Relaxed structures from a DFT study of these cases:
- an O vacancy with added H near the interface of HfO2/SiO2 on Si(001) (model 2)
- an O vacancy near the interface of HfO2/SiO2 on Si(001) (model 2)

They can include metastable forms and reference structures, such as a clean host or a free molecule. Learned potentials proposed many of the starting structures, and made any amorphous part.

A periodic cell (H5Hf33O129Si122, charge +1), relaxed in r2SCAN:
289
Lattice="10.8885 0 0 0 10.8885 0 -0.2638 -0.329 39.0348" pbc="T T T"
O 7.945 8.019 0.203
O 2.738 8.101 0.253
O 2.656 2.61 0.359
Si 7.354 1.66 0.633
Si 1.651 6.922 0.589
Si 9.02 9.207 0.562
Si 1.567 1.454 0.737
Si 8.968 3.474 0.721
Si 6.832 6.912 0.679
Si 3.838 9.223 0.74
Si 3.741 3.744 0.8
Si 10.775 8.053 1.736
Si 5.46 2.556 1.855
Si 8.02 5.272 1.913
Si 10.763 2.566 1.96
Si 2.665 10.761 2.044
Si 8.088 10.794 2.044
Si 2.615 5.348 2.072
Si 5.36 8.068 2.083
Si 9.455 6.675 3.204
Si 4.085 1.242 3.317
Si 1.198 3.98 3.345
Si 6.685 3.954 3.328
Si 1.21 9.374 3.269
Si 9.508 1.188 3.397
Si 4.013 6.67 3.411
Si 6.69 9.474 3.403
Si 2.655 2.616 4.638
Si 8.106 8.044 4.633
Si 8.088 2.595 4.673
Si 5.357 5.292 4.737
Si 10.753 5.352 4.687
Si 2.595 8.05 4.675
Si 10.833 10.717 4.735
Si 5.341 10.796 4.773
Si 1.318 1.237 6.028
Si 1.253 6.689 6.047
Si 6.739 6.69 6.029
Si 6.732 1.269 6.08
Si 3.975 3.955 6.077
Si 9.417 3.971 6.053
Si 3.952 9.408 6.068
Si 9.436 9.381 6.067
Si 5.367 2.621 7.439
Si 10.821 2.601 7.375
Si 2.615 5.338 7.416
Si 8.069 5.337 7.419
Si 5.349 8.037 7.391
Si 10.797 8.033 7.43
Si 2.625 10.78 7.441
Si 8.076 10.767 7.417
Si 4.008 1.248 8.779
Si 9.454 1.252 8.754
Si 1.262 3.969 8.769
Si 6.715 4.003 8.807
Si 3.983 6.697 8.785
Si 9.427 6.685 8.79
Si 1.256 9.406 8.791
Si 6.706 9.394 8.766
Si 2.655 2.63 10.116
Si 8.125 2.644 10.126
Si 10.776 5.317 10.137
Si 10.751 10.741 10.133
Si 5.353 10.755 10.121
Si 5.342 5.36 10.173
Si 8.067 8.048 10.151
Si 2.633 8.068 10.163
Si 1.268 1.231 11.389
Si 6.759 1.236 11.407
Si 4.001 3.977 11.528
Si 1.227 6.692 11.481
Si 6.709 6.724 11.549
Si 4.009 9.431 11.539
Si 9.448 3.998 11.569
Si 9.392 9.397 11.557
Si 2.587 -0.068 12.804
Si -0.008 2.56 12.797
Si 5.445 2.562 12.781
Si 2.597 5.371 12.843
Si 8.016 -0.073 12.883
Si 8.031 5.356 12.945
Si 10.755 8.009 12.903
Si 5.393 8.123 12.948
Si 3.977 1.318 14.115
Si 9.483 1.249 14.152
Si 1.312 3.908 14.196
Si 3.982 6.728 14.206
Si 1.264 9.431 14.166
Si 6.696 3.893 14.271
Si 9.333 6.747 14.368
Si 6.643 9.595 14.409
Si 3.308 3.186 15.382
Si 4.914 4.943 15.38
Si 10.504 4.97 15.383
Si 8.351 2.737 15.547
Si 2.814 8.303 15.502
Si 10.626 10.6 15.49
Si 8.277 8.5 15.702
Si 4.857 10.711 15.722
O 9.401 3.912 15.992
O 3.836 9.465 16.101
O 9.506 9.524 16.068
O 0.539 5.377 16.637
H 0.365 0.351 16.683
H 5.209 5.218 16.818
O 2.08 7.592 16.77
O 7.931 1.933 16.94
O 3.671 2.665 16.954
O 7.574 8.247 17.183
Si 1.194 6.495 17.54
Si 4.437 1.448 17.683
O -0.046 7.269 18.22
Si 7.687 1.365 18.416
O 7.528 10.648 18.429
O 2.134 5.608 18.529
O 6.018 1.924 18.632
Si 7.587 9.022 18.605
O 3.542 1.387 19.069
O 3.928 7.366 19.067
O 4.195 9.907 19.338
O 8.915 8.625 19.429
H 5.812 2.336 19.498
O 6.343 8.48 19.509
O 8.636 1.959 19.557
Si 10.333 7.855 19.622
Si 3.084 6.135 19.706
Si 4.765 8.487 19.865
Si 3.626 0.246 20.201
O 4.194 5.102 20.234
O 0.593 8.72 20.282
O 10.448 3.774 20.545
O 9.937 6.562 20.585
Si 9.667 2.364 20.829
O 6.803 5.755 20.768
O 2.042 6.516 20.915
O 2.236 10.706 20.942
O -0.138 1.117 20.99
Si 5.433 5.07 21.278
O 4.624 0.664 21.388
O 4.241 8.352 21.408
O 5.604 3.5 21.615
Hf 1.955 8.455 21.734
O 6.979 10.416 21.7
Hf 0.26 5.199 21.835
Hf 8.267 6.646 21.754
Si 1.027 0.497 21.925
O 8.764 2.404 22.175
O 9.107 8.597 22.233
Si 5.678 0.165 22.489
O 6.818 7.911 22.64
Si 7.703 9.312 22.661
O 0.673 9.973 22.685
O 9.229 5.381 22.848
O 5.087 5.688 22.789
O 1.7 1.529 22.92
O 0.022 3.627 23.019
O 0.574 7.312 22.966
O 2.04 4.985 23.119
O 6.069 1.44 23.422
O 2.921 8.154 23.53
Hf 5.422 3.48 23.592
Hf 4.922 7.684 23.639
O 5.344 9.929 23.634
Hf 9.145 3.294 23.93
Hf 1.639 3.152 24.117
Hf 10.381 8.827 24.053
O 8.109 10.02 24.057
O 7.21 3.937 24.239
O 3.699 2.767 24.294
Hf 1.958 6.523 24.48
O 8.946 7.694 24.965
Hf 6.702 0.358 25.214
O -0.108 2.379 25.198
O 3.822 6.501 25.169
O 8.284 1.824 25.25
O 0.631 5.181 25.32
O 6.143 7.487 25.278
O 0.079 10.22 25.424
O 0.655 7.786 25.605
O 5.233 4.337 25.832
O 9.091 4.448 25.892
O 5.839 1.926 26.097
O 2.068 3.33 26.129
Hf 9.966 6.305 26.119
Hf 9.822 0.803 26.291
Hf 3.937 2.702 26.413
Hf 7.178 3.571 26.383
O 5.722 10.006 26.422
Hf 7.5 8.528 26.452
O 8.228 10.451 26.532
Hf 5.171 6.251 26.762
Hf 0.239 3.679 27.02
O 3.355 0.926 27.238
O 3.119 8.734 27.224
Hf 1.227 9.408 27.181
O 6.853 5.205 27.514
O 8.96 7.514 27.474
O 9.739 2.305 27.674
O -0.167 5.513 27.846
O 6.259 7.742 27.837
O 0.078 0.038 27.886
Hf 4.511 10.076 28.128
O 3.833 6.15 28.247
O 7.229 2.76 28.279
O 3.891 3.447 28.313
O 1.132 2.691 28.515
O 0.749 7.979 28.469
O 6.476 10.079 29.057
Hf 2.9 1.833 29.168
O 2.325 10.024 29.175
Hf 9.926 7.093 29.299
Hf 2.728 7.672 29.27
O 4.617 0.792 29.426
Hf 10.516 1.355 29.45
Hf 7.177 4.455 29.512
O 8.62 0.739 29.632
Hf 6.61 1.24 29.568
O 8.889 5.399 29.729
O 4.46 8.576 29.65
Hf 6.408 8.089 29.891
Hf 4.137 4.736 30.007
O 5.944 5.995 29.981
O 8.547 8.388 30.072
O 5.661 3.161 30.254
O 1.507 1.218 30.487
O 2.722 6.001 30.524
O 2.91 3.231 30.801
O 10.506 10.449 30.792
O 10.501 2.814 31.035
O -0.157 6.408 30.997
O 1.823 8.196 31.077
Hf 1.634 10.164 31.19
Hf 8.528 10.295 31.251
O 7.857 3.769 31.354
O 7.016 1.076 31.506
Hf 9.707 4.685 31.568
O 6.783 9.177 31.663
Hf 1.391 2.697 32.024
O 4.953 4.724 32.127
O 3.385 10.361 32.052
Hf 6.144 2.851 32.315
Hf 1.553 6.507 32.26
O 0.811 4.557 32.481
O 5.387 7.412 32.578
O 1.135 0.718 32.91
O 4.679 1.605 32.858
Si 4.754 5.997 33.15
Si 6.19 8.725 33.119
O 8.86 10.339 33.218
Si 4.195 0.129 33.274
O 9.011 5.363 33.267
O 3.189 6.232 33.361
O 0.577 7.6 33.581
O 5.32 9.936 33.74
O 7.41 8.422 34.15
O 6.559 3.318 34.176
Si 1.678 0.912 34.429
O 1.604 2.611 34.374
O 5.631 5.765 34.475
O 3.165 0.334 34.551
Si 8.55 9.533 34.594
Si 9.254 5.139 34.84
O 10.209 3.813 34.988
Si 0.039 7.647 35.089
Si 6.406 4.542 35.2
O 9.917 8.91 35.22
Si 0.82 3.571 35.519
O 10.039 6.364 35.51
O 0.765 0.398 35.645
O 7.89 4.966 35.678
O 1.644 4.913 35.752
O 7.9 10.398 35.819
O 1.335 7.553 36.095
O 5.497 4.273 36.507
Si 1.941 6.182 36.738
O 0.751 2.672 36.859
O 3.559 6.203 36.92
Si 0.237 1.137 37.001
O 9.524 1.098 37.084
Si 8.349 -0.004 37.293
Si 4.691 5.208 37.546
O 7.123 0.703 38.114
O 1.162 5.902 38.151
O 8.99 9.669 38.179
O 0.851 0.474 38.334
H 9.084 3.533 38.371
O 5.761 6.086 38.388
O 3.93 4.146 38.473
H 4.206 9.494 38.571

A periodic cell (H5Hf33O129Si122, charge +1), relaxed in r2SCAN:
289
Lattice="10.8885 0 0 0 10.8885 0 -0.2638 -0.329 39.0348" pbc="T T T"
O 7.947 8.022 0.207
O 2.74 8.106 0.256
O 2.66 2.613 0.363
Si 7.356 1.664 0.631
Si 1.654 6.925 0.587
Si 9.022 9.211 0.56
Si 1.57 1.458 0.737
Si 8.97 3.478 0.718
Si 6.833 6.915 0.676
Si 3.841 9.229 0.739
Si 3.743 3.749 0.802
Si 10.778 8.058 1.734
Si 5.464 2.561 1.855
Si 8.023 5.276 1.911
Si 10.766 2.571 1.958
Si 2.668 10.766 2.045
Si 8.091 10.799 2.043
Si 2.617 5.353 2.074
Si 5.363 8.072 2.083
Si 9.458 6.68 3.202
Si 4.089 1.248 3.316
Si 1.2 3.984 3.344
Si 6.689 3.959 3.328
Si 1.213 9.379 3.267
Si 9.512 1.194 3.394
Si 4.016 6.675 3.41
Si 6.693 9.479 3.401
Si 2.658 2.622 4.636
Si 8.109 8.049 4.63
Si 8.093 2.6 4.671
Si 5.361 5.298 4.736
Si 10.757 5.357 4.684
Si 2.599 8.056 4.674
Si 10.837 10.723 4.732
Si 5.344 10.801 4.772
Si 1.321 1.243 6.026
Si 1.257 6.693 6.045
Si 6.744 6.696 6.027
Si 6.737 1.273 6.078
Si 3.978 3.96 6.075
Si 9.422 3.977 6.051
Si 3.956 9.413 6.067
Si 9.44 9.386 6.064
Si 5.372 2.627 7.433
Si 10.826 2.606 7.374
Si 2.621 5.344 7.416
Si 8.075 5.344 7.416
Si 5.354 8.043 7.39
Si 10.801 8.037 7.425
Si 2.63 10.787 7.438
Si 8.08 10.771 7.417
Si 4.016 1.252 8.773
Si 9.457 1.258 8.752
Si 1.268 3.974 8.768
Si 6.718 4.011 8.801
Si 3.99 6.705 8.785
Si 9.431 6.692 8.787
Si 1.259 9.411 8.784
Si 6.711 9.398 8.768
Si 2.668 2.635 10.109
Si 8.123 2.649 10.12
Si 10.779 5.323 10.132
Si 10.753 10.742 10.127
Si 5.356 10.76 10.123
Si 5.355 5.371 10.171
Si 2.64 8.08 10.159
Si 8.072 8.051 10.154
Si 1.285 1.227 11.371
Si 6.763 1.241 11.409
Si 4.019 3.982 11.52
Si 1.228 6.706 11.47
Si 4.015 9.437 11.544
Si 9.443 4.007 11.557
Si 6.718 6.729 11.56
Si 9.394 9.405 11.557
Si 2.587 -0.063 12.809
Si -0.014 2.549 12.755
Si 5.46 2.575 12.789
Si 2.619 5.391 12.819
Si 8.016 -0.067 12.887
Si 10.76 8.019 12.898
Si 8.039 5.357 12.959
Si 5.401 8.133 12.958
Si 3.996 1.312 14.12
Si 9.499 1.257 14.135
Si 1.281 3.934 14.119
Si 3.984 6.738 14.213
Si 1.265 9.434 14.17
Si 6.723 3.879 14.299
Si 9.34 6.767 14.37
Si 6.635 9.615 14.422
Si 3.279 3.224 15.262
Si 4.924 4.944 15.375
Si 10.525 4.996 15.37
Si 2.808 8.308 15.514
Si 10.628 10.608 15.488
Si 8.405 2.728 15.571
Si 8.274 8.512 15.706
Si 4.845 10.727 15.76
O 9.433 3.938 15.977
O 3.823 9.474 16.104
O 9.511 9.53 16.06
O 0.631 5.35 16.591
H 0.372 0.364 16.674
H 5.154 5.182 16.831
O 2.077 7.604 16.787
O 8.103 1.883 16.937
O 3.631 2.669 17.001
O 7.573 8.23 17.173
Si 1.231 6.464 17.543
H 3.205 3.212 17.688
Si 4.618 1.372 17.761
O -0.029 7.169 18.247
Si 7.624 1.363 18.396
O 6.03 1.844 18.421
O 7.56 10.62 18.417
O 2.211 5.567 18.498
Si 7.596 9.011 18.602
O 3.547 1.382 19.029
O 3.906 7.407 19.067
O 4.249 9.949 19.341
O 8.925 8.578 19.402
O 6.349 8.457 19.503
O 8.586 1.945 19.557
Si 10.335 7.813 19.626
Si 3.103 6.151 19.713
Si 4.774 8.51 19.867
Si 3.63 0.272 20.204
O 4.222 5.13 20.23
O 0.594 8.699 20.26
O 10.421 3.756 20.543
O 9.927 6.543 20.609
Si 9.616 2.346 20.808
O 6.814 5.74 20.81
O 2.217 -0.169 20.896
O 2.03 6.508 20.892
O 10.717 1.107 20.978
Si 5.429 5.081 21.317
O 4.578 0.673 21.43
O 4.232 8.379 21.403
O 5.554 3.527 21.694
Hf 1.948 8.456 21.726
O 6.959 10.416 21.688
Hf 0.243 5.172 21.837
Hf 8.264 6.642 21.79
Si 1.011 0.499 21.897
O 8.746 2.398 22.18
O 9.102 8.605 22.221
Si 5.671 0.176 22.489
O 6.818 7.926 22.654
Si 7.701 9.327 22.652
O 0.675 9.971 22.664
O 5.064 5.754 22.797
O 1.689 1.527 22.894
O 9.236 5.372 22.876
O 0.011 3.605 23.018
O 0.57 7.316 22.96
O 2.028 4.972 23.115
O 6.083 1.441 23.425
O 2.914 8.15 23.522
Hf 5.417 3.447 23.636
Hf 4.918 7.695 23.648
O 5.353 9.947 23.65
Hf 9.132 3.283 23.927
Hf 10.376 8.831 24.043
O 8.123 10.042 24.039
Hf 1.629 3.137 24.114
O 3.678 2.737 24.309
O 7.21 3.952 24.257
Hf 1.951 6.518 24.47
O 8.943 7.698 24.96
Hf 6.697 0.348 25.212
O -0.112 2.369 25.201
O 3.805 6.512 25.186
O 8.277 1.82 25.26
O 0.621 5.179 25.313
O 6.139 7.482 25.29
O 0.08 10.219 25.416
O 0.652 7.785 25.603
O 5.216 4.337 25.842
O 9.092 4.438 25.911
O 5.827 1.933 26.07
O 2.058 3.333 26.132
Hf 9.96 6.3 26.111
Hf 9.817 0.796 26.289
Hf 3.922 2.698 26.422
Hf 7.174 3.569 26.388
O 5.717 10.008 26.435
Hf 7.492 8.519 26.461
O 8.226 10.437 26.526
Hf 5.157 6.249 26.766
Hf 0.229 3.676 27.019
O 3.112 8.733 27.232
Hf 1.218 9.395 27.174
O 3.351 0.923 27.251
O 6.842 5.2 27.522
O 8.954 7.503 27.473
O 9.734 2.294 27.677
O -0.167 5.514 27.843
O 6.252 7.737 27.847
O 0.071 0.024 27.885
Hf 4.504 10.073 28.137
O 7.216 2.75 28.282
O 3.883 3.447 28.323
O 3.827 6.149 28.26
O 1.125 2.682 28.516
O 0.744 7.974 28.472
O 6.472 10.076 29.068
Hf 2.895 1.833 29.177
O 2.322 10.015 29.187
Hf 9.923 7.081 29.295
Hf 2.721 7.672 29.278
O 4.61 0.788 29.437
Hf 10.513 1.347 29.448
Hf 7.17 4.449 29.514
O 8.615 0.735 29.639
Hf 6.603 1.233 29.577
O 8.888 5.385 29.727
O 4.456 8.572 29.659
Hf 6.403 8.083 29.895
Hf 4.131 4.736 30.013
O 5.942 5.99 29.991
O 8.544 8.379 30.072
O 5.653 3.158 30.262
O 1.501 1.214 30.492
O 2.717 5.999 30.534
O 2.902 3.23 30.809
O 10.502 10.441 30.794
O 10.495 2.809 31.036
O -0.164 6.399 30.998
O 1.813 8.19 31.085
Hf 1.63 10.158 31.193
Hf 8.526 10.284 31.248
O 7.85 3.765 31.361
O 7.008 1.071 31.514
Hf 9.7 4.678 31.569
O 6.782 9.166 31.671
Hf 1.383 2.692 32.027
O 4.946 4.722 32.136
O 3.379 10.354 32.062
Hf 6.139 2.847 32.32
Hf 1.545 6.499 32.264
O 0.801 4.551 32.49
O 5.374 7.41 32.594
O 1.13 0.716 32.916
O 4.67 1.603 32.865
Si 6.184 8.722 33.127
Si 4.744 5.993 33.159
O 8.859 10.332 33.218
Si 4.19 0.126 33.28
O 9.007 5.358 33.273
O 3.178 6.225 33.372
O 0.567 7.595 33.584
O 5.319 9.937 33.746
O 6.556 3.311 34.183
O 7.404 8.42 34.161
Si 1.675 0.909 34.433
O 1.602 2.608 34.381
O 5.622 5.759 34.485
O 3.161 0.33 34.559
Si 8.547 9.531 34.594
Si 9.25 5.135 34.844
O 10.206 3.809 34.998
Si 0.032 7.644 35.091
Si 6.404 4.537 35.203
O 9.911 8.907 35.229
Si 0.818 3.569 35.523
O 10.035 6.36 35.517
O 0.761 0.397 35.65
O 7.887 4.963 35.683
O 1.644 4.91 35.757
O 7.901 10.404 35.819
O 1.331 7.553 36.098
O 5.499 4.269 36.516
Si 1.94 6.183 36.736
O 0.753 2.673 36.867
O 3.559 6.206 36.92
Si 0.237 1.139 37.004
O 9.524 1.103 37.094
Si 8.349 0 37.291
Si 4.692 5.212 37.545
O 7.122 0.705 38.116
O 1.166 5.904 38.154
O 8.99 9.673 38.18
O 0.852 0.474 38.338
H 9.087 3.541 38.37
O 5.759 6.093 38.388
O 3.93 4.156 38.48
H 4.21 9.5 38.571

A periodic cell (H5Hf33O129Si122, charge +1), relaxed in r2SCAN:
289
Lattice="10.8885 0 0 0 10.8885 0 -0.2638 -0.329 39.0348" pbc="T T T"
O 7.956 7.998 0.196
O 2.749 8.077 0.251
O 2.669 2.588 0.353
Si 7.36 1.643 0.636
Si 1.659 6.903 0.59
Si 9.028 9.189 0.555
Si 1.578 1.436 0.735
Si 8.978 3.453 0.718
Si 6.842 6.893 0.674
Si 3.85 9.201 0.734
Si 3.749 3.726 0.798
Si 10.784 8.036 1.731
Si 5.469 2.538 1.853
Si 8.032 5.252 1.906
Si 10.775 2.546 1.957
Si 2.678 10.739 2.036
Si 8.099 10.774 2.04
Si 2.624 5.327 2.07
Si 5.373 8.047 2.079
Si 9.468 6.653 3.197
Si 4.099 1.219 3.31
Si 6.7 3.932 3.323
Si 1.211 3.956 3.342
Si 1.225 9.352 3.261
Si 9.524 1.164 3.391
Si 4.028 6.646 3.405
Si 6.704 9.45 3.398
Si 2.67 2.59 4.632
Si 8.121 8.019 4.626
Si 8.104 2.571 4.664
Si 5.372 5.268 4.731
Si 10.767 5.329 4.68
Si 2.61 8.027 4.667
Si 10.85 10.693 4.728
Si 5.355 10.772 4.765
Si 1.336 1.21 6.021
Si 9.435 3.945 6.044
Si 1.27 6.663 6.038
Si 6.757 6.663 6.021
Si 6.75 1.241 6.07
Si 3.993 3.927 6.07
Si 3.969 9.381 6.058
Si 9.455 9.354 6.058
Si -0.048 2.574 7.364
Si 5.387 2.592 7.428
Si 2.633 5.311 7.406
Si 8.088 5.309 7.41
Si 5.367 8.009 7.38
Si 10.816 8.005 7.421
Si 8.094 10.739 7.407
Si 2.644 10.751 7.431
Si 9.474 1.224 8.74
Si 4.03 1.216 8.766
Si 1.283 3.939 8.758
Si 6.737 3.972 8.796
Si 4.005 6.666 8.773
Si 9.449 6.654 8.778
Si 1.277 9.376 8.782
Si 6.727 9.363 8.754
Si 2.68 2.6 10.099
Si 8.15 2.613 10.115
Si 10.797 5.285 10.126
Si 8.087 8.014 10.137
Si 5.375 10.723 10.109
Si 10.771 10.714 10.118
Si 5.365 5.328 10.158
Si 2.654 8.033 10.152
Si 1.292 1.205 11.369
Si 6.784 1.203 11.392
Si 4.028 3.943 11.511
Si 1.251 6.654 11.472
Si 6.735 6.683 11.536
Si 4.034 9.393 11.523
Si 9.415 9.365 11.536
Si 9.473 3.966 11.561
Si 2.606 -0.102 12.776
Si 0.024 2.532 12.787
Si 5.475 2.532 12.765
Si 2.626 5.329 12.831
Si 8.043 -0.109 12.862
Si 8.054 5.318 12.941
Si 10.775 7.978 12.881
Si 5.417 8.078 12.931
Si 9.515 1.213 14.125
Si 4.006 1.274 14.081
Si 1.286 9.399 14.138
Si 1.348 3.872 14.198
Si 4.008 6.681 14.194
Si 6.728 3.844 14.273
Si 9.362 6.718 14.351
Si 6.674 9.547 14.38
Si 3.349 3.127 15.373
Si 4.942 4.898 15.374
Si 10.541 4.951 15.371
Si 8.403 2.69 15.541
Si 2.828 8.26 15.469
Si 10.652 10.565 15.468
Si 8.304 8.466 15.692
Si 4.886 10.644 15.662
O 9.433 3.893 15.947
O 9.538 9.486 16.047
O 3.856 9.414 16.072
H 0.399 0.316 16.657
O 0.524 5.35 16.668
O 2.064 7.563 16.73
H 5.227 5.179 16.813
O 8.088 1.878 16.932
O 3.742 2.576 16.945
O 7.597 8.219 17.172
Si 1.184 6.492 17.536
Si 4.696 1.403 17.556
O -0.039 7.285 18.228
Si 7.63 1.358 18.391
O 6.019 1.79 18.427
O 7.621 10.616 18.424
O 2.132 5.627 18.544
Si 7.581 9.008 18.589
O 3.819 7.5 19.044
O 3.52 1.45 19.059
H 3.042 2.292 19.073
O 4.209 10.072 19.284
O 6.275 8.52 19.448
O 8.845 8.519 19.475
O 8.568 1.973 19.561
Si 10.32 7.849 19.633
Si 3.062 6.223 19.709
Si 4.708 8.603 19.812
O 4.207 5.226 20.22
Si 3.607 0.29 20.269
O 0.552 8.756 20.291
O 10.423 3.776 20.557
O 9.957 6.556 20.605
Si 9.588 2.382 20.813
O 6.801 5.769 20.818
O 2.177 -0.101 20.903
O 2.022 6.566 20.927
O 10.681 1.135 20.997
Si 5.397 5.148 21.322
O 4.575 0.723 21.449
O 4.166 8.526 21.351
O 5.476 3.589 21.707
Hf 1.924 8.494 21.744
O 6.953 10.452 21.69
Hf 0.232 5.208 21.846
Hf 8.264 6.69 21.754
Si 0.971 0.545 21.928
O 8.72 2.447 22.186
O 9.106 8.636 22.24
Si 5.678 0.211 22.503
O 6.809 7.968 22.645
Si 7.703 9.362 22.654
O 0.663 10.017 22.695
O 5.038 5.839 22.791
O 1.669 1.586 22.894
O 9.216 5.425 22.861
O -0.01 3.652 23.043
O 0.56 7.356 22.988
O 2.021 5.008 23.128
O 6.084 1.482 23.429
O 2.92 8.181 23.524
Hf 5.397 3.471 23.65
Hf 4.924 7.737 23.678
O 5.35 9.988 23.662
Hf 9.111 3.324 23.938
O 8.124 10.089 24.035
Hf 1.613 3.188 24.136
Hf 10.363 8.865 24.071
O 3.661 2.757 24.319
O 7.191 3.99 24.262
Hf 1.946 6.558 24.483
O 8.933 7.744 24.994
Hf 6.698 0.374 25.224
O -0.12 2.405 25.219
O 3.801 6.551 25.201
O 8.268 1.856 25.27
O 0.618 5.212 25.327
O 6.14 7.511 25.31
O 0.079 10.254 25.437
O 0.648 7.817 25.623
O 5.199 4.357 25.851
O 9.079 4.477 25.916
O 5.816 1.956 26.072
O 2.053 3.368 26.15
Hf 9.955 6.334 26.129
Hf 9.812 0.831 26.303
Hf 3.908 2.704 26.437
Hf 7.16 3.597 26.395
O 5.715 10.029 26.444
Hf 7.477 8.547 26.5
O 8.22 10.467 26.532
Hf 5.145 6.267 26.782
Hf 0.224 3.705 27.038
O 3.331 0.924 27.242
Hf 1.221 9.434 27.197
O 3.108 8.734 27.256
O 6.832 5.223 27.531
O 8.938 7.522 27.5
O 9.725 2.328 27.691
O 0.061 0.057 27.898
O -0.169 5.545 27.858
O 6.222 7.758 27.871
Hf 4.504 10.073 28.151
O 7.208 2.769 28.283
O 3.87 3.434 28.338
O 3.812 6.144 28.266
O 1.118 2.701 28.528
O 0.734 8.012 28.49
O 6.465 10.078 29.081
Hf 2.872 1.809 29.181
O 2.321 10.074 29.186
Hf 9.913 7.106 29.316
Hf 2.713 7.666 29.28
O 4.612 0.803 29.426
Hf 10.496 1.37 29.462
Hf 7.164 4.464 29.524
O 8.605 0.741 29.632
Hf 6.601 1.247 29.577
O 8.88 5.406 29.737
O 4.435 8.58 29.68
Hf 6.379 8.084 29.931
Hf 4.117 4.72 30.023
O 5.925 5.992 29.999
O 8.522 8.385 30.098
O 5.654 3.162 30.267
O 1.474 1.227 30.507
O 2.703 5.995 30.533
O 2.898 3.216 30.821
O 10.49 10.447 30.795
O -0.17 6.42 31.012
O 10.48 2.824 31.052
O 1.816 8.203 31.084
Hf 1.618 10.171 31.201
Hf 8.513 10.297 31.255
O 7.845 3.782 31.366
O 7.015 1.085 31.513
Hf 9.694 4.696 31.58
O 6.76 9.2 31.68
Hf 1.372 2.7 32.04
O 4.936 4.716 32.141
O 3.373 10.378 32.057
Hf 6.14 2.85 32.327
Hf 1.546 6.513 32.271
O 0.802 4.566 32.493
O 5.4 7.402 32.564
O 1.117 0.714 32.919
O 4.692 1.595 32.888
Si 6.18 8.723 33.132
Si 4.751 5.998 33.153
O 8.855 10.335 33.221
Si 4.184 0.124 33.29
O 9.003 5.372 33.282
O 3.189 6.253 33.364
O 0.574 7.606 33.592
O 5.289 9.912 33.762
O 6.571 3.327 34.179
O 7.404 8.42 34.156
Si 1.662 0.908 34.436
O 1.589 2.607 34.378
O 5.629 5.771 34.478
O 3.149 0.332 34.561
Si 8.547 9.531 34.598
Si 9.249 5.144 34.854
O 10.199 3.814 35
Si 0.037 7.649 35.101
Si 6.406 4.548 35.204
O 9.912 8.909 35.229
Si 0.81 3.569 35.528
O 10.04 6.364 35.523
O 0.749 0.394 35.649
O 7.885 4.978 35.693
O 1.641 4.909 35.751
O 7.896 10.398 35.82
O 1.336 7.551 36.104
O 5.49 4.266 36.501
Si 1.941 6.176 36.741
O 0.746 2.667 36.866
O 3.559 6.194 36.921
Si 0.23 1.132 37.009
O 9.518 1.093 37.095
Si 8.346 -0.014 37.296
Si 4.69 5.199 37.547
O 7.119 0.685 38.118
O 1.163 5.886 38.152
O 8.992 9.654 38.173
O 0.853 0.461 38.332
H 9.093 3.513 38.368
O 5.765 6.073 38.384
O 3.933 4.134 38.472
H 4.218 9.467 38.563
